Computed values

r2SCAN predicts that ordered GaP0.25As0.75 [Amm2, no. 38] (+3% biaxial strain in the (001) plane) has a maximum first-shell P–neighbour separation r_max of 2.433 Å and a lattice strain perpendicular to the (001) planes of -2.607 %. r2SCAN predicts that CsH2PO4 [P21/m] (-4.5% uniaxial strain along [001]) has a maximum first-shell P–neighbour separation r_max of 1.580 Å and an average transverse strain of 1.380 %. PBE predicts that murashkoite (FeP) (-1% biaxial strain in the (001) plane) has a maximum first-shell P–neighbour separation r_max of 2.582 Å and a lattice strain perpendicular to the (001) planes of 0.653 %. PBEsol gives Ga3NPAs [Cm, no. 8] (-0.5% biaxial strain in the (001) plane) a maximum first-shell P–neighbour separation r_max of 2.367 Å and a lattice strain perpendicular to the (001) planes of 0.423 %. PBE+D3(BJ) gives Al2B4N3P3 [Cm, no. 8] (-1% biaxial strain in the (001) plane) a maximum first-shell P–neighbour separation r_max of 1.874 Å and a lattice strain perpendicular to the (001) planes of 0.339 %. PBEsol predicts that Ga2AlP3 [Cc, no. 9] (+2.25% uniaxial strain along [001]) has a maximum first-shell P–neighbour separation r_max of 2.384 Å and an average transverse strain of -0.526 %. rev-vdW-DF2 predicts that MnPS3 [C2/m, no. 12] (+0.75% uniaxial strain along [010]) has a maximum first-shell P–neighbour separation r_max of 2.209 Å and an average transverse strain of -0.171 %. PBE gives VMo3P4 [Pmm2, no. 25] (+2% uniaxial strain along [001]) a maximum first-shell P–neighbour separation r_max of 2.493 Å and an average transverse strain of -0.475 %.